Computed values

Within PBEsol, orthorhombic PtFeCaSr3O8 (Amm2) (remark: doubtful: the cell and its end members may not have kept one structure) is found to have a Sr4FePtO8–Ca4FePtO8 mixing energy (Cmmm endmembers as reference) of 8.019 meV per atom.
Within PBEsol, orthorhombic PtFeCa2Sr2O8 (Amm2) (remark: doubtful: the cell and its end members may not have kept one structure) is found to have a Sr4FePtO8–Ca4FePtO8 mixing energy (Cmmm endmembers as reference) of 9.571 meV per atom.